Simulation summary

Mg2PdAu3Zn10 (Cm)
functional: r2SCAN meta-GGA
volume: 15.9 Å³ per atom

CaSi2O5 (P-1), substitutional In impurity at the Si site (site 5 of 5), 1 in 8
functional: r²SCAN+D3(BJ)
substitution energy: 7.09 eV

Fe11Si5 (iron silicide) (Pm-3m), substitutional Cu impurity at the Si site (site 2 of 3), 1 in 10
functional: HSE12
density of states within about 0.4 eV of the Fermi level: 0.251 states/eV per atom
spin polarisation near the Fermi level: -13.91 %
net spin moment of the cell: 57.99 μB
largest spin moment on one atom: 3.159 μB

ZrS2, V substituting for Zr in a sheet, 11.1% V
functional: HISS
net spin moment of the cell: 1 μB
largest spin moment on one atom: 1.082 μB

Bi2Se3O10 (C2/c), Au substituting for Se (4-fold site), 1 in 6
functional: DFT-LDA
calculated widest gap near the Fermi level: 2.343 eV
calculated gap between filled and empty levels: 0.061 eV

intermetallic TaFePt2 (I4/mmm), (100) surface, 3.8 Å film
functional: v2-sregTM
remark: doubtful
spin polarisation near the Fermi level: 16.32 %

MgAg2SnSe4 (magnesium silver tin selenide) (I-42m)
functional: HSE06 hybrid DFT
energy of formation: -0.61 eV per atom

LaYAgCu (P4mm), (110) surface, 10.0 Å film
functional: r2SCAN meta-GGA
density of states within about 0.2 eV of the Fermi level: 0.873 states/eV per atom